Calculated properties

Compound	Space group	Case	Functional	Result
ReNiAsO7	P-3	-	r2SCAN+U+rVV10	density 6.01 g/cm³; energy above competing phases 21 meV/atom
Li14Zn12N13	R3	-	r2SCAN	net magnetic moment 0.0 μB per atom
ZrHfCN	P4/nmm	(001) slab, sites: 1	RPA, on RPBE's structures	adsorption energy of H in the RPA 0.28 eV
monoclinic Ta6S	-	(110) slab	r2SCAN	work function 4.0 eV
PdSiB2O6	I-42d	-	r2SCAN+rVV10	bulk modulus 134 GPa
Cu3Ac3P4	R-3m	-	r2SCAN	density 7.34 g/cm³; energy above competing phases 79 meV/atom; cohesive energy 4.61 eV/atom
Sc4Cs2O7	P-31m	(11-21) slab	r2SCAN+rVV10	surface energy 0.9 J/m²
Ir2ZnB2	I4/mmm	-	r2SCAN	shear modulus 122 GPa; Young's modulus 314 GPa
Rh3ScGe2	Imma	-	r2SCAN	shear modulus 72 GPa; Young's modulus 185 GPa
VAl3O6	R3	-	r2SCAN+U	volume 9 Å³ per atom
VRh2Al4	I4/mmm	-	r2SCAN	density 6.17 g/cm³; energy above competing phases 77 meV/atom; cohesive energy 5.00 eV/atom; states at Fermi level 0.47 per eV per atom
Cd3HgLi4S6	P42cm	-	derived from HSE06, and from the study of doping limits (r2SCAN+rVV10, against HSE06's band edges)	span between the two doping limits 0.69 eV